| Compound | System | Theory | Remark | Log10 of the zero-point-corrected reverse rate per second (at 125 °C) | Log10 of the zero-point-corrected reverse rate per second (at 400 °C) |
|---|---|---|---|---|---|
| a Ge dangling bond (backed by three O) near the interface of GeO2 on Ge(001) | 3.7 Å into the amorphous GeO2 from interface 2, total charge 0, reaction: Ge-H + HCl → Ge-Cl + H2 | RPBE + transition-state theory with a kT/h prefactor | one path at one site in one model; an end point may not be fully relaxed; not checked against measurements | -7.7 | 1.0 |